Calculated properties

We ran rev-vdW-DF2 on the elementary step Al(C2H5)3Cl* + Ti(CH3)Cl2* → Al(C2H5)2Cl* + Ti(C2H5)(CH3)Cl2* on the Al-terminated (110) surface of γ-TiAl (remark: this method puts whole depositions too far uphill) and found that its reaction energy E_rxn, non-interacting separate adsorbates is -0.79 eV.

When the reaction Hf-N-H* + SiH2Cl2 → Hf-N-SiH2Cl* + HCl (next cycle's ligand exchange; following N-H* + HfCl4 → N-HfCl3* + HCl and then N-HfCl3* + NH3 → N-HfCl2(NH2)* + HCl and then N-HfCl2(NH2)* + NH3 → N-HfCl(NH2)2* + HCl and then N-HfCl(NH2)2* + NH3 → N-Hf(NH2)3* + HCl; the grafted Hf is bonded to one N and two NH2 of the surface) on β-Si3N4(0001) bearing 6.0 NH2 groups and 6.0 NH groups per nm² (slab model with a 1.50 nm² lateral cell) is calculated with rev-vdW-DF2//r²SCAN+rVV10 (remark: not checked against measurements; other bonds change too), the E(separated products) − E(separated reactants) is -0.11 eV, the reaction energy from separated reactants to adsorbed products, before desorption is -1.04 eV and the E_des (product) is 0.94 eV.

We ran RPBE//rev-vdW-DF2 on *CH3N → *CH3 + *N over Ru(10-11) (remark: not checked against measurements) and found that its reaction energy E_rxn, non-interacting separate adsorbates is 0.04 eV.

When the reaction CHC* → C2* + H* on Si-terminated ZrSi2(021) (axes c < a < b) is calculated with r²SCAN+rVV10//rev-vdW-DF2 (remark: not checked against measurements), the reaction energy E_rxn, non-interacting separate adsorbates is -0.19 eV.

We ran RPBE//rev-vdW-DF2 on the reaction NbI5* + SiH3* → NbI4* + SiH3I* on Si-terminated NbSi2(10-12) (remark: this method puts whole depositions too far uphill; the surface itself rearranges) and found that its reaction energy E_rxn, non-interacting separate adsorbates is -0.04 eV.

When the reaction MoO(PhEt)* → Mo(PhEt)* + O* on Mo(321) (PhEt: ethylbenzene) is calculated with rev-vdW-DF2 (remark: this method puts whole depositions too far uphill), the reaction energy E_rxn, non-interacting separate adsorbates is 0.08 eV.

We ran rev-vdW-DF2 on dissociation of adsorbed CH3NH into adsorbed CH3N and an adsorbed H atom on Si-terminated PtSi(011) (axes b < a < c) (remark: not checked against measurements; the surface itself rearranges) and found that its reaction energy E_rxn, non-interacting separate adsorbates is 0.68 eV.

When the dissociation of adsorbed IrF into adsorbed Ir and F on Ir(211) is calculated with r²SCAN+rVV10//rev-vdW-DF2 (remark: this method puts whole depositions too far uphill), the reaction energy E_rxn, non-interacting separate adsorbates is 0.34 eV.